According to r2SCAN+rVV10, polar orthorhombic (Pca21) ZrO2 with La on 6.25% of the cation sites and Nb on 6.25% of the cation sites ((001) film at -2% biaxial strain, one quasi-random Zr28La2Nb2O64 cell) has an average dynamical charge of La, Born (transverse) of 4.39 e, an average dynamical charge of Zr, Born (transverse) of 5.41 e, an average dynamical charge of Nb, Born (transverse) of 6.29 e and an average dynamical charge of O, Born (transverse) of -2.70 e.
According to DFT-r2SCAN, a Ga atom (bonded to 4 O; 3.96 Å from the defect) at interstitial H (charge -1; as a hydroxyl; nearest metals Zn at 2.5 Å, Ga at 2.7 Å, Zn at 2.7 Å, In at 2.8 Å and Zn at 2.8 Å) in amorphous InGaZnO$_4$ (a-InGaZnO$_4$) (remark: not checked against measurements; a learned potential made the glass; metals trap two of the electrons, and in HSE06 such forms are almost never as stable as charge +1; includes a lasting rearrangement of the glass; without the cell's charged background, about 0.2 eV higher per unit of positive charge; with the core hole its sign may differ) has an initial-state chemical shift of the Ga 1s binding energy from its mean in the defect-free film of 0.01 eV and a change in the atom's initial-state Ga 1s binding energy on introducing the defect of 0.27 eV.
At the r2SCAN+rVV10 level, polar orthorhombic Hf$_{0.5}$Zr$_{0.5}$O$_2$ (space group 29) with a cation-site Ge fraction of 6.25% (mechanically free, single Hf$_{15}$Zr$_{15}$Ge$_2$O$_{64}$ SQS, monodomain, long axis as 1, polarization as 3, sign of P taken from the fluorite reference) (remark: not checked against measurements) shows a piezoelectric modulus e$_{33}$ of -1.77 C m⁻², a piezoelectric modulus e$_{31}$ of -2.46 C m⁻², a piezoelectric modulus e$_{32}$ of -1.85 C m⁻², a piezoelectric modulus e$_{15}$ of -0.45 C m⁻² and a piezoelectric modulus e$_{24}$ of 0.85 C m⁻².
According to HSE06 ΔSCF on r2SCAN geometries, rhodium at the hafnium position (Rh$_\text{Hf}$) in monoclinic HZO (space group Pc, monoclinic) (polar orthorhombic phase, Hf and Zr in alternate (001) planes, charge -1, atom: Hf with 7 O at 2.02 to 2.29 Å, 3.8 Å from the defect) (remark: such values missed their lab check, which had only other elements; the frozen core may make Hf's shifts 10 to 20% too large) has a ΔBE(Hf 4f) vs. defect-free bulk of -0.39 eV.
According to CCSD(T)//ωB97X-D3(BJ), the gas-phase DI channel e⁻ + SeO$_2$ → 2e⁻ + SeO⁺ + O (remark: not checked against measurements) has a thermodynamic energy threshold E$_{thr}$ at 0 K of 14.08 eV.
At the ωB97M-V//ωB97X-D3(BJ) level, the gas-phase dissociative electron attachment e⁻ + InF3(SMe2) → InF2(SMe2)⁻ + F (remark: not checked against measurements) shows a thermodynamic energy threshold E$_{thr}$ at 0 K of 2.08 eV.
At the DFT-r2SCAN level, a hydroxyl's O at interstitial H (charge +1) in amorphous In-Ga-Zn oxide (In:Ga:Zn = 2:1:1) (remark: such values missed their lab check; a learned potential made the glass; some sites aren't minima in HSE06; some sites include a lasting rearrangement of the glass) shows a site-averaged magnitude of C_Q for ¹⁷O (27 sites) of 5.12 MHz, a ¹⁷O C_Q magnitude (min of 27 sites) of 2.90 MHz, a highest absolute value of C_Q(¹⁷O) across 27 sites of 6.95 MHz, a 1σ dispersion in the magnitude of C_Q (e²qQ/h) for ¹⁷O over 27 sites of 1.04 MHz, a mean abs(C_Q) of ¹⁷O bonded to 2 In and 1 Zn (6 sites) of 5.10 MHz and a size of the quadrupole coupling C_Q of ¹⁷O (mean over the 7 sites where it's bonded to 3 In) of 5.77 MHz.
At the r2SCAN-D4/SMD//B3LYP-D4 with 12 explicit outer waters level, the aqueous equilibrium [Ce(H2O)9]⁴⁺ + HO2⁻ ⇌ [Ce(HO2)(H2O)7]³⁺ + 2 H2O (ligand, in any protonation state: peroxide) (remark: the same calculation in ωB97M-V/SMD missed its lab check; the method's mean absolute error on like measurements is 1.9 log units) shows a log stability constant (log₁₀ K) at 25 °C of 15.9.
According to transition-state theory on optB88-vdW//r2SCAN+rVV10, MoO2Cl2 adsorbed on a full inhibitor layer of acetic acid (bound by AcOH → C2H3O2* + ½ H2; 7.6 per nm²), less one molecule per cell, on bare Ru(0001) (1.57 nm² cell, gas at 10 Pa) (remark: not checked against measurements; the adsorbed precursor is ionized, so this holds only at about one per cell; with estimated vibrations) has a lg θ$_{eq}$ for molecular adsorption at 400 °C, with no reactions considered of -7.6.
According to PBE0-D3(BJ)/SMD//B3LYP-D4, the Si–C cleavage reaction of Si(OH)$_3$-CH$_2$SiH$_3$ (a cluster modeling SiC or SiCO) with H$_3$PO$_4$ in water (microsolvated by 3 additional H2O, c(etchant) = 1 mol/L, dissociative path) (remark: this method missed its lab check; in ωB97M-V/SMD it lies below a neighboring minimum, so is no barrier from that side) has a G$_{rel}$ of the first TS (H transfer) at 25 °C, referenced to the free reactants of 133.1 kJ mol⁻¹, a ΔG$_{TS2}$ relative to the free reactants (Si-C breaking with H transfer, T = 25 °C) of 126.4 kJ mol⁻¹ and a ΔG‡ for H transfer via TS3 measured from the separated reactants at 25 °C of 113.2 kJ mol⁻¹.
At the r2SCAN+rVV10 level, wurtzite GaN alloyed with Zn and W at 6.25% and 2.08% of the cation sites, respectively (σ = 0, single SQS configuration, Ga$_{44}$Zn$_3$WN$_{48}$) shows an effective coordination number around Ga of 4.0, an average first-shell bond length of Ga of 1.943 Å, an effective coordination number around Zn of 3.9, an average first-shell bond length of Zn of 2.013 Å, an effective coordination number around W of 4.0 and an average first-shell bond length of W of 1.875 Å.
At the scalar-relativistic ωB97M-V level, the V–Re pair (neutral atoms, isolated) (most stable electronic state found, E = 0 for the dissociated atoms) (remark: not checked against measurements; lacks spin-orbit coupling, which matters here) shows a two-body interaction energy at 1 Å separation of 123.3 eV, a two-body interaction energy at 1.1 Å separation of 71.10 eV, a two-body interaction energy at 1.2 Å separation of 39.80 eV, a two-body interaction energy at 1.3 Å separation of 21.06 eV, a two-body interaction energy at 1.4 Å separation of 10.14 eV and a two-body interaction energy at 1.5 Å separation of 4.085 eV.